Calculated properties

formula; symmetry; method; calculated band gap [eV]; lab value
alpha-tin(II) sulfide; -; HSE06; 1.1; band gap = 1.1 eV
KScGe2O6; C2/c; DD-r2SCANH with spin-orbit coupling; 7.3; -